Simulation summary

yttrium monoaluminate (YAlO3) (Cmcm) | r2SCAN with spin–orbit coupling | valence-band spin-splitting energy 0.00 meV | α (VB spin splitting) 0.00 eV Å | conduction band spin-splitting energy 0.00 meV | CB spin-splitting coefficient α 0.00 eV Å
Ag2CO2Br2 (C2/m) | r2SCAN with spin–orbit coupling | valence-band spin-splitting energy 0.00 meV | α (VB spin splitting) 0.00 eV Å | conduction band spin-splitting energy 0.00 meV | CB spin-splitting coefficient α 0.00 eV Å
C26H30N8NiS4 (P-1) | r2SCAN with spin–orbit coupling | valence-band spin-splitting energy 0.00 meV | α (VB spin splitting) 0.00 eV Å | conduction band spin-splitting energy 0.00 meV | CB spin-splitting coefficient α 0.00 eV Å
Bi4O4Se3 (Amm2) | r2SCAN with spin–orbit coupling | valence-band spin-splitting energy 0.00 meV | conduction band spin-splitting energy 360 meV | CB spin-splitting coefficient α 2.3 eV Å
AgRb6Cl5 (C2/m) | r2SCAN with spin–orbit coupling | valence-band spin-splitting energy 0.00 meV | α (VB spin splitting) 0.00 eV Å | conduction band spin-splitting energy 0.00 meV | CB spin-splitting coefficient α 0.00 eV Å
LiCsTeBr6 (P312) | r2SCAN with spin–orbit coupling | valence-band spin-splitting energy 71 meV | conduction band spin-splitting energy 240 meV
C15H11NO4 (P-1) | r2SCAN with spin–orbit coupling | valence-band spin-splitting energy 0.00 meV | α (VB spin splitting) 0.00 eV Å | conduction band spin-splitting energy 0.00 meV | CB spin-splitting coefficient α 0.00 eV Å
TiCu4Se4 (I-42m) | r2SCAN with spin–orbit coupling | valence-band spin-splitting energy 48 meV | conduction band spin-splitting energy 3 meV
OsBi2SrO8 (Cmmm) | r2SCAN with spin–orbit coupling | valence-band spin-splitting energy 0.00 meV | α (VB spin splitting) 0.00 eV Å | conduction band spin-splitting energy 0.00 meV | CB spin-splitting coefficient α 0.00 eV Å
CaYbI4 (P2/m) | r2SCAN with spin–orbit coupling | valence-band spin-splitting energy 0.00 meV | α (VB spin splitting) 0.00 eV Å | conduction band spin-splitting energy 0.00 meV | CB spin-splitting coefficient α 0.00 eV Å
LiGe2O6As (C2/c) | r2SCAN with spin–orbit coupling | valence-band spin-splitting energy 0.00 meV | α (VB spin splitting) 0.00 eV Å | conduction band spin-splitting energy 0.00 meV | CB spin-splitting coefficient α 0.00 eV Å
C14H12Fe2N2O6 (P2_1/c) | r2SCAN with spin–orbit coupling | valence-band spin-splitting energy 0.00 meV | α (VB spin splitting) 0.00 eV Å | conduction band spin-splitting energy 0.00 meV | CB spin-splitting coefficient α 0.00 eV Å